r²SCAN predicts that SrAl2Sn2 in No. 139 has a real permittivity ε′ at 633 nm of 9.9 and an ε2 at 633 nm of 21.
r²SCAN gives SrNiAl4 in No. 63 a real permittivity ε′ at 633 nm of -6.4 and an ε2 at 633 nm of 23.